{"formula": "PdPtCuAg", "sg": "R3m", "xc": "DFT (r2SCAN)", "field gradient Vzz (Pd) [×10²¹ V/m²]": -0.33, "quadrupole coupling size (Pd) [MHz]": 5.30, "highest NQR line (Pd) [MHz]": 1.59, "field gradient Vzz (Pt) [×10²¹ V/m²]": 0.32, "field gradient's asymmetry (Pt)": 0.00}
{"formula": "monoclinic V5Se2S6", "sg": "C2/m", "xc": "r2SCAN shifted to the HSE06 gap", "refractive index at 589 nm (at 8° from c)": 3.09, "refractive index at 589 nm (nearly perpendicular to the bc plane)": 3.39, "refractive index at 589 nm (along b)": 3.75}